Calculated properties

PdSrH6 in R-3m / WC / calculated smallest direct gap: 2.528 eV
α-SnS, ε_biax = +1% in the (100) plane / DFT-r2SCAN / calculated smallest direct gap: 1.551 eV [observed: unstrained SnS (orthorhombic, Pnma): smallest direct gap 1.3 eV (bulk)]